According to r2SCAN-L, CaCu2As2 (P4/nmm) (remark: doubtful: it includes the strain energy of another functional's geometry) has a ΔE<sub>f</sub> of -0.52 eV atom⁻¹.
According to HSE, Ta8V (I4/mmm) (remark: doubtful: it includes the strain energy of another functional's geometry) has a ΔE<sub>f</sub> of 0.02 eV atom⁻¹.
At the HSE level, Cu6 Pt1 (#148) (remark: doubtful: it includes the strain energy of another functional's geometry) shows a ΔE<sub>f</sub> of -0.09 eV atom⁻¹.
According to PET-OMat-S (machine-learned potential), Ge3 W1 Zr4 (#140) has a ΔE<sub>f</sub> of -0.67 eV atom⁻¹.
At the r²SCAN level, Fe3 Ga4 Mn4 Ni4 Ru1 (#215) shows a ΔE<sub>f</sub> of -0.21 eV atom⁻¹.
At the DFT-LDA level, In2Al3GaP4As2 (C2) (remark: doubtful: it includes the strain energy of another functional's geometry) shows a ΔE<sub>f</sub> of -0.41 eV atom⁻¹.
According to DFT-LDA, Co1 Sn1 Ti1 (#62) (remark: doubtful: it includes the strain energy of another functional's geometry) has a ΔE<sub>f</sub> of -0.43 eV atom⁻¹.
At the GGA-PBEsol level, S1 Sc4 Se2 Sn1 (#74) shows a ΔE<sub>f</sub> of -1.46 eV atom⁻¹.
At the vdW-DF-cx level, a nanosheet of ordered In<sub>0.75</sub>Ga<sub>0.25</sub>Se (remark: doubtful: it includes the strain energy of another functional's geometry) shows a ΔE<sub>f</sub> of -0.41 eV atom⁻¹.
According to rVV10, Nb1 Pt1 S4 Se2 Ta1 (#8) has a ΔE<sub>f</sub> of -0.86 eV atom⁻¹.
According to GGA-PBEsol, Ag2 S4 Sn1 Zn1 (#26) has a ΔE<sub>f</sub> of -0.36 eV atom⁻¹.
According to r²SCAN, Ni1 S8 Zr4 (#12) has a ΔE<sub>f</sub> of -1.65 eV atom⁻¹.
According to GGA-PBEsol, Ni2 O6 Pd1 Rh1 (#146) (remark: doubtful: the cell isn't fully relaxed) has a ΔE<sub>f</sub> of -0.75 eV atom⁻¹.
According to r²SCAN, Au1 Cu1 Pt7 (#44) has a ΔE<sub>f</sub> of -0.02 eV atom⁻¹.
According to vdW-DF-cx, Z-phase NbCrN (remark: doubtful: it includes the strain energy of another functional's geometry) has a ΔE<sub>f</sub> of -1.05 eV atom⁻¹.
At the optPBE-vdW level, Hf1 P2 Sc1 (#166) (remark: doubtful: it includes the strain energy of another functional's geometry) shows a ΔE<sub>f</sub> of -1.45 eV atom⁻¹.
According to GGA-PBEsol, SrLaPt2As2 (P-3m1) has a ΔE<sub>f</sub> of -1.17 eV atom⁻¹.
At the GAM level, O1 Sr1 Y1 (#12) (remark: doubtful: it includes the strain energy of another functional's geometry) shows a ΔE<sub>f</sub> of -1.66 eV atom⁻¹.
At the HSE level, V4W5 (I4/mmm) shows a ΔE<sub>f</sub> of -0.09 eV atom⁻¹.
According to OFR2, C3 Si4 Sn3 (#8) (remark: doubtful: it includes the strain energy of another functional's geometry) has a ΔE<sub>f</sub> of 0.34 eV atom⁻¹.
At the PET-OMat-S (machine-learned potential) level, Al2 As1 Cu1 Se2 (#119) shows a ΔE<sub>f</sub> of -0.57 eV atom⁻¹.
According to r²SCAN, RuIr4Co3 (P4/mmm) has a ΔE<sub>f</sub> of 0.05 eV atom⁻¹.
At the DFT-LDA level, Cs2 Ge1 Se4 Sn1 Sr1 (#8) (remark: doubtful: it includes the strain energy of another functional's geometry) shows a ΔE<sub>f</sub> of -1.06 eV atom⁻¹.
According to HSE, Bi2 Co1 Hf4 (#140) (remark: doubtful: it includes the strain energy of another functional's geometry) has a ΔE<sub>f</sub> of -0.27 eV atom⁻¹.